Simulation summary

With r²SCAN, we obtain for a Zn atom (bonded to 4 O; 3.57 Å from the defect) at an O vacancy (charge 0; the missing O was bonded to 3 In and 1 Ga; nearest metals In at 2.0 Å, Ga at 2.0 Å, In at 2.2 Å, In at 2.5 Å and Zn at 3.5 Å) in a-InGaZnO4 at a low density of 4.75 g/cm³ (remark: not checked against measurements; a learned potential made the glass; with the core hole its sign may differ) an initial-state chemical shift of the Zn 1s binding energy from its mean in the defect-free film of 0.29 eV and an initial-state Zn 1s core-level binding energy shift relative to the same atom in the defect-free structure of 0.00 eV.